Compound; Space group; Case; Method; E_form [eV]
Pt₄GeSi₃; Pmc2₁, orthorhombic; neutral Si vacancy (site 2 of 3), 32-atom supercell, referenced to the pure elements; PET-MAD-S 1.6 (machine-learned potential); 1.3